Calculated properties

crystal, case, functional, remark, result
"slab model of the orthorhombic Pca21 HfO2 (010) surface (free-standing, 7 cation layers)", "polar axis along c, clean surfaces", r²SCAN+rVV10, the same calculation in HSE06 missed its lab check; the k-mesh can miss a band edge, depth of the bulk valence band maximum below the higher of the two surface vacuum levels 7.81 eV; ionisation energy from the bulk band edge (face with the lower vacuum level) 7.60 eV
"slab model of the orthorhombic Pca21 Hf0.5Zr0.5O2 (011) surface (free-standing, 8 cation layers)", "polar axis c, Hf and Zr in alternate planes, with 1 × (O replaced by N on the positive face and H⁺ added on the negative face) per 37 Å² cell", r²SCAN+rVV10, the same calculation in HSE06 missed its lab check; sensitive to the arrangement of H; the k-mesh can miss a band edge, ionization energy from the bulk VBM at the positive polar surface 6.39 eV; IE from the bulk valence band edge (P⁻ face) 6.12 eV
a free-standing (010) film of 6 cation layers cut from monoclinic (P21/c) ZrO2, "at +3% biaxial strain, bare", r²SCAN+rVV10, not checked against measurements; the k-mesh can miss a band edge, IP (average of both sides) 7.82 eV; electron affinity E_vac − E_C (avg. of both sides) 3.91 eV; calculated band gap (counting any surface states) 3.9 eV